First-principles data

formula, system, method, remark, Bader charge of the Co atom [e], Σq_Bader over the ligands [e], outward atomic displacement of Co [Å], length of the shortest bond between Co and a surface atom [Å], number of bonds still linking the Co atom to the surface
adatom on Co(0001), "added Co atom (originally bonded to 3 Co) carrying 3 CO, 1.31 nm² surface cell", r2SCAN+rVV10, a state may be metastable, 0.70, -2.06, 0.33, 2.38, 1